DFT results

With HSE12s, we obtain for a freestanding sheet of Ge<sub>2</sub>SeTe (+3% uniaxial strain along the shortest lattice vector) an electron effective mass m* of 0.10 m_e.
Calculations on tetragonal AlW<sub>8</sub> [I4/mmm, No. 139] with PBEsol yield an average DOS within approximately ±0.2 eV of the Fermi level of 0.531 states/eV per atom.
Calculations on tetragonal GdNiBi<sub>2</sub> [P4/nmm, No. 129] with PET-OMat-S (machine-learned potential) yield a volume of 24.7 Å³/atom.
Calculations on tetragonal V<sub>7</sub>Si [I4/mmm, No. 139] with PBEsol yield a formation enthalpy of -0.19 eV/atom.
With PBEsol, we obtain for tetragonal CoPt<sub>4</sub>Ni<sub>3</sub> [I4/mmm, No. 139] (pressurized to 3 GPa) a lattice parameter along the a axis of 3.771 Å, a lattice parameter c of 14.31 Å, a theoretical density of 16.57 g/cm3, an average nearest-neighbor distance of 2.594 Å, a minimum first-shell coordination distance d<sub>min</sub> of Pt of 2.593 Å and a distance from platinum to the furthest atom in its first coordination sphere of 2.667 Å.
Calculations on orthorhombic Pd<sub>3</sub>InSn<sub>3</sub>Bi [Pmm2, No. 25] (pressurized to 4.5 GPa) with SCAN+rVV10 yield an average DOS within approximately ±0.2 eV of the Fermi level of 0.364 states/eV per atom.
With PBEsol, we obtain for MgZnSSe [Pm] (-1.6% biaxial strain in the (001) plane) a computed direct gap E<sub>g</sub>,dir of 1.896 eV.
Calculations on triclinic ScGaAl<sub>2</sub>N<sub>4</sub> [P1, No. 1] with SevenNet-l3i5 (machine-learned potential) yield a formation enthalpy of -1.22 eV/atom.
With N12, we obtain for tetragonal TiNi<sub>2</sub>Pt [P4/mmm, No. 123] ((001)-plane biaxial strain: +1.5%) a volume of 12.7 Å³/atom.
Calculations on MnPtS2 [R-3m] with PET-OMat-S (machine-learned potential) yield a Hill shear modulus of 49.08 GPa, a VRH-averaged elastic modulus E of 125.8 GPa, a single-crystal elastic constant C11 of 109.7 GPa, a single-crystal elastic constant C12 of 40.17 GPa, a single-crystal elastic constant C13 of 81.06 GPa and a single-crystal elastic constant C33 of 432.6 GPa.
With MACE-MPA-0 (machine-learned potential), we obtain for tetragonal Ir<sub>2</sub>Ni<sub>2</sub>GeSi [P4mm, No. 99] a formation enthalpy of -0.34 eV/atom.
With r²SCAN, we obtain for Hf5Bi2N3 [R-3m] a theoretical density of 13.93 g/cm3, an average nearest-neighbor distance of 2.431 Å, a lattice parameter along the a axis of 3.305 Å, a lattice parameter c of 51.13 Å and a ⟨d<sub>NN</sub>⟩ (Bi site, 12-fold coordination) of 3.190 Å.
With r2SCAN+rVV10, we obtain for trigonal MoCoGaC [P-3m1, No. 164] a formation enthalpy of -0.05 eV/atom.
Calculations on tetragonal Cu<sub>7</sub>Fe [I4/mmm, No. 139] with EAM (force field) yield a Hill shear modulus of 44.01 GPa, a VRH-averaged elastic modulus E of 119.3 GPa, a Poisson's ratio from the Hill-averaged bulk and shear moduli of 0.355, a longitudinal wave velocity of the polycrystalline aggregate of 4.722 km s⁻¹, a polycrystalline shear wave velocity of 2.240 km s⁻¹ and a Debye temperature Θ<sub>D</sub> from the average sound velocity of 329.1 K.
Calculations on MnCo2Sn [Fm-3m] (+3% uniaxial strain along [110], other dimensions held) with r²SCAN yield an average DOS within approximately ±0.2 eV of the Fermi level of 0.520 states/eV per atom, a ⟨v<sub>F</sub>⟩ of 4.303 10⁵ m/s, a spin polarization around the Fermi energy of -1.42 %, a maximum site-projected spin moment of 3.521 Bohr magnetons, a M<sub>orb</sub> for the most magnetic atomic species of 0.020 Bohr magnetons and a strain energy per atom of 10.71 meV per atom. Experiment gives unstrained MnCo2Sn (L2_1, Fm-3m) an ordered moment of 4 μB (for Mn).
Calculations on orthorhombic AgCNS (under uniaxial strain of +2% in the [001] direction, other dimensions fixed) with GW (G0W0@r2SCAN) yield a computed direct gap E<sub>g</sub>,dir of 3.892 eV.
With evGW@r2SCAN, we obtain for tetragonal Li<sub>2</sub>BaSiO<sub>4</sub> (barium lithium orthosilicate) [I-42m, No. 121] ((100)-plane biaxial strain: +2%) an energy at which optical absorption first reaches 10 per micrometre of 8.869 eV, a 589 nm reflectivity of 5.852 %, a refractive index at 589 nm of 1.638, a k (589 nm) of 0.000, a refractive index at 193 nm of 1.780 and a k (193 nm) of 0.000.
With MEAM (force field), we obtain for orthorhombic MnCoNi<sub>14</sub> [Amm2, No. 38] (-3.6% strain applied along the [010] axis) a strain energy per atom of 12.96 meV per atom and a uniaxial normal stress (compression negative) of -11.19 GPa.
Calculations on cubic NaSr<sub>4</sub>Ta<sub>3</sub>O<sub>12</sub> [Im-3m, No. 229] with HSE06 yield a formation enthalpy of -2.95 eV/atom.
Calculations on Mg2Sc2O5 [P63/mmc] (-3% uniaxial strain along [1-100]) with rigid-ion Morse (force field) yield a strain energy per atom of 3.362 meV per atom and a uniaxial normal stress (compression negative) of -2.738 GPa.
With PBEsol, we obtain for orthorhombic Ba<sub>2</sub>SnBi<sub>2</sub> [Cmc2<sub>1</sub>, No. 36] a volume of 38.5 Å³/atom.
With r²SCAN, we obtain for monoclinic K<sub>3</sub>BP<sub>2</sub> [C2/c, No. 15] a formation enthalpy of -0.55 eV/atom.
With r²SCAN, we obtain for Hf5Mn4Cu [P4/mmm] (+2.4% uniaxial strain along [110]) a computed bandgap energy of 0.00 eV.
Calculations on orthorhombic VNiAs [Pnma, No. 62] (+2% strain applied along the [100] axis) with HSE06 yield a volume of 12.8 Å³/atom.
With PBEsol, we obtain for hexagonal LaFe<sub>2</sub>Ge [P6<sub>3</sub>/mmc, No. 194] a formation enthalpy of -0.28 eV/atom.
Calculations on tetragonal Ba<sub>2</sub>TaGeO<sub>6</sub> [P4/mmm, No. 123] with HSE06 yield a formation enthalpy of -2.59 eV/atom.
With r²SCAN, we obtain for μ-Ta<sub>7</sub>Co<sub>6</sub> (pressurized to 1.5 GPa) an average DOS within approximately ±0.4 eV of the Fermi level of 0.965 states/eV per atom.
Calculations on tetragonal MnPtCu<sub>2</sub> [P4/mmm, No. 123] (pressurized to 2.5 GPa) with BEEF-vdW yield a computed bandgap energy of 0.00 eV.
With MACE-MPA-0 (machine-learned potential), we obtain for monoclinic La<sub>6</sub>BiSbO<sub>6</sub> [Cm, No. 8] a volume of 22.4 Å³/atom.
With PBEsol, we obtain for NiTlS [C2/m] an average DOS within approximately ±0.2 eV of the Fermi level of 0.338 states/eV per atom, a Hill shear modulus of 7.72 GPa, a VRH-averaged elastic modulus E of 21.74 GPa, a Poisson's ratio from the Hill-averaged bulk and shear moduli of 0.408, a longitudinal wave velocity of the polycrystalline aggregate of 2.441 km s⁻¹ and a polycrystalline shear wave velocity of 0.964 km s⁻¹.
Calculations on tetragonal Pd<sub>5</sub>Cu<sub>3</sub> [P4/mmm, No. 123] (under +1.5% shear between [100] and [001]) with HSE06 yield a computed bandgap energy of 0.00 eV.
Calculations on hexagonal MgFe<sub>6</sub>As<sub>4</sub> [P-6m2, No. 187] with PET-OMat-S (machine-learned potential) yield a single-crystal elastic constant C44 of 78.67 GPa, a Poisson's ratio from the Hill-averaged bulk and shear moduli of 0.316, a longitudinal wave velocity of the polycrystalline aggregate of 5.757 km s⁻¹, a polycrystalline shear wave velocity of 2.986 km s⁻¹ and a Debye temperature Θ<sub>D</sub> from the average sound velocity of 422.1 K.